DFT results

Formula & Space group & System & Theory & Result \\
\hline
Ba3Cu2P4 & C2/m & - & DFT-PBEsol & mass density 5.530 g/cm3; ⟨d$_{NN}$⟩ 2.609 Å; a-axis lattice constant 11.66 Å; unit-cell parameter b 4.119 Å; c-axis lattice parameter 8.290 Å; interaxial angle β in the conventional cell 90.70 deg \\
Ge$_{2}$La$_{4}$SSe & Imma & Imma order with 62% unlike pairs & DFT-r2SCAN & mass density 5.782 g/cm3; ⟨d$_{NN}$⟩ 3.064 Å; a-axis lattice constant 8.722 Å; unit-cell parameter b 12.31 Å; c-axis lattice parameter 8.688 Å \\